Computed values

We ran a search for surface states (r2SCAN) on polonium dioxide in Fm-3m (remark: the crystal distorts in a learned potential) and found that its calculated surface electronic gap from a semilocal exchange-correlation functional is 1.77 eV.

We ran r2SCAN on a (107)-oriented surface of Y₂Pd in I4/mmm and found that its surface energy σ is 0.99 J/m2.

We ran the study of doping limits (r2SCAN, against HSE06's band edges) on Si₂P₃H in Cc and found that its n-type pinning energy below the CBM is 0.43 eV.

When Hf₃TlB₅ in P-6m2 is calculated with r2SCAN, the calculated density is 12.05 g/cm3, the decomposition energy ΔE_d (compound minus competing phases) is 29 meV/atom, the crystal binding energy relative to isolated atoms is 6.68 eV atom⁻¹ and the N(E_F) is 0.25 per eV per atom.